Calculated properties

Q: What does r2SCAN, with a core hole give for orthorhombic Zr3OsB4 [Pmmm] (element: B)?
A: The average B 1s binding energy (core-hole method) is 187.44 eV and the maximum B 1s BE difference between sites is 0.14 eV.